Computed values

With DFT (r2SCAN), we obtain for an interstitial Ti atom in alpha-AlF₃ (R3̄c, rhombohedral) (remark: the spin is unsure; a lower state may be missing) an on-site magnetic moment of Ti in the +3 charge state, integrated over the PAW sphere of 0.93 Bohr magnetons, an on-site magnetic moment of Ti in the +2 charge state, integrated over the PAW sphere of 1.79 Bohr magnetons, an on-site magnetic moment of Ti in the +1 charge state, integrated over the PAW sphere of 2.27 Bohr magnetons, an on-site magnetic moment of Ti in the 0 charge state, integrated over the PAW sphere of 1.75 Bohr magnetons, an on-site magnetic moment of Ti in the -1 charge state, integrated over the PAW sphere of 2.12 Bohr magnetons and an on-site magnetic moment of Ti in the -2 charge state, integrated over the PAW sphere of 1.55 Bohr magnetons.